MS1 predicts that the (10-10) facet of heazlewoodite-type Ni<sub>3</sub>Se<sub>2</sub> (slab thickness = 10.3 Å) has a density of electronic states g(E) within roughly 0.2 eV on either side of the Fermi level of 0.610 states/eV per atom.

HSE06+D3(BJ) predicts that an atomically thin sheet of monoclinic Hf<sub>2</sub>TaS<sub>4</sub>Se<sub>2</sub> [C2/m, no. 12] (3L) has a calculated bandgap energy of 0.00 eV.

DFT (LDA) gives rhombohedral Y<sub>2</sub>PTe [R3m, no. 160] a density of electronic states g(E) within roughly 0.4 eV on either side of the Fermi level of 0.438 states/eV per atom.

DFT (r2SCAN) predicts that rhombohedral La<sub>4</sub>AuAg<sub>2</sub>Ga [R-3m, no. 166] has a lattice parameter along the a axis of 5.357 Å, a unit-cell edge length c of 26.35 Å, a D<sub>calc</sub> of 7.898 g cm⁻³, an average nearest-neighbor distance of 3.249 Å and a minimum interatomic distance of 3.224 Å.

hybrid DFT (HSE06) gives a (100) film of MgYAl4 (about 9 Å thick ({11-20} on the underlying hexagonal axes), with Cd for the outermost Mg) a workfunction of 4.09 eV.

DFT (r2SCAN) predicts that the (11-20) facet of hexagonal MoRu<sub>7</sub> [P-6m2, no. 187] (slab thickness = 5.4 Å) has a γ<sub>surf</sub> of 3.34 J/m2.

MS1 gives a neutral lanthanum monovacancy (site 1 of 2) in tetragonal BaLa<sub>5</sub>S<sub>8</sub> [I-4, no. 82] (28-atom host supercell) (remark: doubtful: the cell, or its vacuum, may be too small for this result) a density of electronic states g(E) within roughly 0.4 eV on either side of the Fermi level of 0.510 states/eV per atom.

DFT (PBEsol) predicts that orthorhombic Ta<sub>3</sub>MoRh<sub>2</sub>Co<sub>2</sub> [Fmm2, no. 42] has a bulk elastic modulus of 258 GPa.

DFT (r2SCAN) gives orthorhombic Nb<sub>5</sub>WC<sub>2</sub>N<sub>4</sub> [Imm2, no. 44] a lattice parameter along the a axis of 2.962 Å, a lattice parameter b of 17.18 Å and a unit-cell edge length c of 5.132 Å.

hybrid DFT (HSE06) predicts that the (001) facet of orthorhombic CrGe<sub>2</sub> [Pnma, no. 62] (slab thickness = 8.2 Å) has a net magnetic moment μ of 0.91 μB per atom.

DFT (PBEsol) predicts that the (010) facet of orthorhombic Co<sub>5</sub>PdNi<sub>6</sub> [Cmmm, no. 65] (slab thickness = 5.2 Å) has a γ<sub>surf</sub> of 2.96 J/m2.

DFT (PBEsol) gives silicon substituting for arsenic in orthorhombic Sr<sub>5</sub>BiAs<sub>2</sub> [Fmmm, no. 69] (substitution level 1/8) a substitution energy of 1.96 eV.

PET-OMat-S (machine-learned potential) predicts that tetragonal Ti<sub>6</sub>Fe<sub>2</sub>Co<sub>3</sub>Ir [I4mm, no. 107] has a speed of sound (shear waves, polycrystal) of 2.913 km s⁻¹ and a θ<sub>D</sub>^el of 408.0 K.

SevenNet-0 (machine-learned potential) gives a neutral Ga vacancy (site 2 of 4) in Ga4Al2P5As [P3m1] (36-atom cell, from the pure elements) a ΔE<sub>f</sub> of 3.06 eV.

HSEsol gives neutral antisite phosphorus on the gallium sublattice (site 7 of 7) in monoclinic Ga<sub>7</sub>P<sub>2</sub>As<sub>4</sub>Sb [Cm, no. 8] (42-atom host supercell) a calculated largest gap near E<sub>F</sub> of 0.326 eV and a calculated energy of the lowest unoccupied state relative to the highest occupied state of 0.326 eV.

DFT (LDA) gives AgBi2O3F [P21/m] a calculated direct band gap of 2.010 eV.